Compound; Space group; Functional; Remark; E_mix (ref. Na2MoF6 and Na2MoCl6, both P-31m) [meV per atom]
Na2MoCl5F; Cm; LDA; doubtful: it includes the strain energy of another functional's geometry; 9.164